Within r2SCAN, orthorhombic W2RhIr (Pmmm) is found to have an average Bader charge of W of 0.80 e, an average Bader charge of Rh of -0.64 e and an average Bader charge of Ir of -0.97 e.
Within r2SCAN+rVV10, orthorhombic FrZnCmSe3 (Cmcm) is found to have an average Bader charge of Fr of 0.82 e, an average Bader charge of Zn of 0.73 e, an average Bader charge of Cm of 1.77 e and an average Bader charge of Se of -1.10 e.
Within r2SCAN, tetragonal CoCuAs (P4/nmm) is found to have an average Bader charge of Co of 0.10 e, an average Bader charge of Cu of 0.28 e and an average Bader charge of As of -0.38 e.
Within r2SCAN, Pd14ZnAl (P4/mmm) is found to have an average Bader charge of Pd of -0.17 e, an average Bader charge of Zn of 0.59 e and an average Bader charge of Al of 1.85 e.
Within r2SCAN+U, tetragonal Sr4CuZnW2O12 (P4/m) is found to have an average Bader charge of Sr of 1.64 e, an average Bader charge of Cu of 1.30 e, an average Bader charge of Zn of 1.40 e, an average Bader charge of W of 3.16 e and an average Bader charge of O of -1.30 e.
monoclinic TaCoSi (P21/m) was studied in r2SCAN, where its average Bader charge of Ta equals 1.25 e, its average Bader charge of Co equals -0.60 e and its average Bader charge of Si equals -0.65 e.
Within r2SCAN, orthorhombic SrPt3Ge (Cmcm) is found to have an average Bader charge of Sr of 1.44 e, an average Bader charge of Pt of -0.68 e and an average Bader charge of Ge of 0.59 e.
Within r2SCAN+rVV10, SrLaAgSe3 (Pnma) is found to have an average Bader charge of Ag of 0.11 e, an average Bader charge of Sr of 1.54 e, an average Bader charge of La of 1.82 e and an average Bader charge of Se of -1.16 e.
Within r2SCAN+U, triclinic CuNi2Ge4O12 (P-1) is found to have an average Bader charge of Cu of 1.27 e, an average Bader charge of Ni of 1.46 e, an average Bader charge of Ge of 2.49 e and an average Bader charge of O of -1.18 e.
chalcopyrite BeSiN2 (I-42d) was studied in r2SCAN, where its average Bader charge of Be equals 1.73 e, its average Bader charge of Si equals 3.17 e and its average Bader charge of N equals -2.45 e.
Within r2SCAN, monoclinic La2Ni5B4 (C2/m) is found to have an average Bader charge of La of 1.49 e, an average Bader charge of Ni of -0.20 e and an average Bader charge of B of -0.49 e.
monoclinic CuSnSbSe3 (P21/m) was studied in r2SCAN+rVV10, where its average Bader charge of Cu equals 0.33 e, its average Bader charge of Sn equals 0.94 e, its average Bader charge of Sb equals 1.01 e and its average Bader charge of Se equals -0.76 e.
tetragonal Th2Ni4ZnSi3 (P-4m2) was studied in r2SCAN, where its average Bader charge of Th equals 1.81 e, its average Bader charge of Ni equals -0.69 e, its average Bader charge of Zn equals 0.02 e and its average Bader charge of Si equals -0.30 e.
Within r2SCAN, orthorhombic Mg5PtAu2 (Pbam) is found to have an average Bader charge of Mg of 1.56 e, an average Bader charge of Pt of -3.05 e and an average Bader charge of Au of -2.37 e.
Within r2SCAN, orthorhombic CsInSiO4 (Imm2) is found to have an average Bader charge of Cs of 0.89 e, an average Bader charge of In of 1.91 e, an average Bader charge of Si of 3.32 e and an average Bader charge of O of -1.53 e.
orthorhombic Cu2MnGeTe2S2 (Fmm2) was studied in r2SCAN, where its average Bader charge of Cu equals 0.39 e, its average Bader charge of Mn equals 1.09 e, its average Bader charge of Ge equals 0.85 e, its average Bader charge of Te equals -0.44 e and its average Bader charge of S equals -0.92 e.
Within r2SCAN, orthorhombic Sc5Ir6Zn (Immm) is found to have an average Bader charge of Sc of 1.62 e, an average Bader charge of Ir of -1.43 e and an average Bader charge of Zn of 0.48 e.
Within r2SCAN, TiNiGe (Pnma) is found to have an average Bader charge of Ti of 1.41 e, an average Bader charge of Ni of -0.48 e and an average Bader charge of Ge of -0.93 e.
Within r2SCAN+rVV10, CsLaI4 (Cmc21) is found to have an average Bader charge of Cs of 0.85 e, an average Bader charge of La of 1.88 e and an average Bader charge of I of -0.68 e.
orthorhombic Ca3Ga2Sn2 (Immm) was studied in r2SCAN, where its average Bader charge of Ca equals 1.38 e, its average Bader charge of Ga equals -0.70 e and its average Bader charge of Sn equals -1.37 e.
Within r2SCAN+U, orthorhombic Cs2CuAuF8 (Immm) is found to have an average Bader charge of Cs of 0.95 e, an average Bader charge of Cu of 1.56 e, an average Bader charge of Au of 1.53 e and an average Bader charge of F of -0.62 e.
rhombohedral BaPtH6 (R-3m) was studied in r2SCAN, where its average Bader charge of Ba equals 1.58 e, its average Bader charge of Pt equals 0.07 e and its average Bader charge of H equals -0.28 e.
Within r2SCAN, rhombohedral Rh4Zn3Sn (R-3m) is found to have an average Bader charge of Rh of -0.57 e, an average Bader charge of Zn of 0.48 e and an average Bader charge of Sn of 0.83 e.
Within r2SCAN, monoclinic Bi5Os2O12 (C2/m) is found to have an average Bader charge of Bi of 1.97 e, an average Bader charge of Os of 2.06 e and an average Bader charge of O of -1.17 e.